Simulation summary

When an AlF3 (01-12)/SrCaSn (100) heterostructure is calculated with r2SCAN+rVV10 with HSE06 band edges, the VBO (film − the substrate) is -9.59 eV and the CBO (film − the substrate) is 0.53 eV.

We ran r2SCAN+rVV10 with HSE06 band edges on a TaRuSb (110)/La2TiO5 (001) heterostructure and found that its VBO (film − the substrate) is 3.31 eV and its CBO (film − the substrate) is -0.54 eV.

We ran r2SCAN+rVV10 with HSE06 band edges on a SiC2N4 (100)/SrS (100) heterostructure and found that its VBO (film − the substrate) is -1.24 eV and its CBO (film − the substrate) is 0.90 eV.

We ran r2SCAN+rVV10 with HSE06 band edges on a Ta3N5 (110)/AlN (11-20) heterostructure and found that its VBO (film − the substrate) is 0.47 eV and its CBO (film − the substrate) is -2.94 eV.

We ran r2SCAN+rVV10 with HSE06 band edges on a Nb2O5 (100)/LaBO3 (011) heterostructure and found that its VBO (film − the substrate) is -1.49 eV and its CBO (film − the substrate) is -4.12 eV.

When a CuInTe2 (001)/AlSb (100) heterostructure, lattice match 2 is calculated with HSE06 (remark: not checked against measurements), the VBO (film − the substrate) is 0.39 eV and the CBO (film − the substrate) is -0.33 eV.

When a TiO2 (112) (I4_1/amd)/NaLuS2 (10-14) heterostructure is calculated with r2SCAN+rVV10 with HSE06 band edges, the VBO (film − the substrate) is -2.06 eV and the CBO (film − the substrate) is -1.71 eV.

When a XeF2 (110)/YAlO3 (001) heterostructure is calculated with r2SCAN+rVV10 with HSE06 band edges, the VBO (film − the substrate) is -0.81 eV and the CBO (film − the substrate) is -4.28 eV.

We ran r2SCAN+rVV10 with HSE06 band edges on Cm AlGa3N4(010) [wurtzite (11-20)] on R-3m B6O(01-12) and found that its VBO (film − the substrate) is -1.03 eV and its CBO (film − the substrate) is -0.10 eV.

When an InGaP2 (100) [zincblende (110)]/Si (110) heterostructure, lattice match 3 is calculated with r2SCAN+rVV10 (remark: not checked against measurements), the VBO (film − the substrate) is -0.17 eV and the CBO (film − the substrate) is 0.47 eV.

When a cubic ZnS (110)/CuGaSe2 (110) heterostructure is calculated with HSE06, the VBO (film − the substrate) is -1.32 eV.

When Amm2 BaTiO3(010) on P42/mnm SnO2(100) is calculated with r2SCAN+rVV10 with HSE06 band edges, the VBO (film − the substrate) is 0.51 eV and the CBO (film − the substrate) is 1.17 eV.

We ran r2SCAN+rVV10 with HSE06 band edges on a MgH2 (101)/triclinic HfZrO4 (101) [baddeleyite (-101)] heterostructure and found that its VBO (film − the substrate) is 1.37 eV and its CBO (film − the substrate) is 0.88 eV.

When F-43m CdTe(110) on P-4m2 CdZnTe2(100) [zincblende (110)] is calculated with r2SCAN+rVV10 (remark: not checked against measurements), the VBO (film − the substrate) is -0.09 eV and the CBO (film − the substrate) is -0.28 eV.

We ran r2SCAN+rVV10 with HSE06 band edges on a Dy2O3 (110)/rhombohedral LaAlO3 (11-20) heterostructure (remark: 4f levels left out) and found that its VBO (film − the substrate) is -0.11 eV and its CBO (film − the substrate) is 0.13 eV.

When Pna21 MgGeN2(010) on I41/a SrMoO4(001) is calculated with r2SCAN+rVV10 with HSE06 band edges, the VBO (film − the substrate) is 1.28 eV and the CBO (film − the substrate) is 0.26 eV.

We ran r2SCAN+rVV10 on a CuInS2 (101)/CuAlSe2 (101) heterostructure (remark: not checked against measurements) and found that its VBO (film − the substrate) is 0.01 eV and its CBO (film − the substrate) is -1.16 eV.

We ran r2SCAN+rVV10 with HSE06 band edges on an YNiSb (110)/CoF2 (100) heterostructure and found that its VBO (film − the substrate) is 2.91 eV and its CBO (film − the substrate) is -1.66 eV.

When an AgAlS2 (110)/AgGaS2 (110) heterostructure, lattice match 2 is calculated with r2SCAN+rVV10 with HSE06 band edges (remark: not checked against measurements), the VBO (film − the substrate) is -0.32 eV and the CBO (film − the substrate) is 0.61 eV.

We ran r2SCAN+rVV10 with HSE06 band edges on a BP (110)/Hf2N2S (0001) heterostructure and found that its VBO (film − the substrate) is 0.91 eV and its CBO (film − the substrate) is 1.11 eV.

When P63/mmc GaS(0001) on I4/mmm Ca2ZnN2(001) is calculated with r2SCAN+rVV10 with HSE06 band edges, the VBO (film − the substrate) is -1.59 eV and the CBO (film − the substrate) is -0.91 eV.

When an AgAlSe2 (103)/CuInSe2 (103) heterostructure, lattice match 2 is calculated with r2SCAN+rVV10 with HSE06 band edges (remark: not checked against measurements), the VBO (film − the substrate) is -0.68 eV and the CBO (film − the substrate) is 0.89 eV.

We ran HSE06 on a SiGe (110)/ZnGeAs2 (110) heterostructure (remark: not checked against measurements) and found that its VBO (film − the substrate) is 0.21 eV and its CBO (film − the substrate) is 0.19 eV.

When an AlSb (110)/CdZnTe2 (100) [zincblende (110)] heterostructure, lattice match 3 is calculated with r2SCAN+rVV10 (remark: this method missed its lab check), the VBO (film − the substrate) is 0.24 eV and the CBO (film − the substrate) is 0.37 eV.

We ran r2SCAN+rVV10 with HSE06 band edges on a cubic HfO2 (111)/Rb2TeCl6 (111) heterostructure and found that its VBO (film − the substrate) is -0.41 eV and its CBO (film − the substrate) is 1.95 eV.

When a Ba3As2O8 (0001)/ScAlN2 (100) [wurtzite (11-20)] heterostructure is calculated with r2SCAN+rVV10 with HSE06 band edges, the VBO (film − the substrate) is -4.00 eV and the CBO (film − the substrate) is -1.94 eV.

We ran r2SCAN+rVV10 with HSE06 band edges on a rhombohedral BaTiO3 (11-20)/trigonal Si3N4 (10-10) heterostructure and found that its VBO (film − the substrate) is -2.00 eV and its CBO (film − the substrate) is -4.48 eV.

We ran r2SCAN+rVV10 with HSE06 band edges on a trigonal Si3N4 (10-10)/MgO2H2 (0001) heterostructure and found that its VBO (film − the substrate) is 3.01 eV and its CBO (film − the substrate) is 2.61 eV.

We ran r2SCAN+rVV10 with HSE06 band edges on Cmce BaB2Se6(001) on P63/m Si3N4(10-10) and found that its VBO (film − the substrate) is 0.79 eV and its CBO (film − the substrate) is -2.41 eV.

We ran r2SCAN+rVV10 with HSE06 band edges on a BaCl2 (100)/SnO2 (100) heterostructure and found that its VBO (film − the substrate) is 0.27 eV and its CBO (film − the substrate) is 3.67 eV.

We ran r2SCAN+rVV10 with dielectric-dependent hybrid r2SCAN band edges on a CdSiAs2 (110)/AgGaS2 (110) heterostructure, lattice match 2 (remark: this method missed its lab check) and found that its VBO (film − the substrate) is 1.26 eV and its CBO (film − the substrate) is 0.15 eV.

We ran r2SCAN+rVV10 on a Ga2AsP (112) [zincblende (110)]/AlInP2 (100) [zincblende (110)] heterostructure, lattice match 4 (remark: not checked against measurements) and found that its VBO (film − the substrate) is 0.41 eV and its CBO (film − the substrate) is 0.00 eV.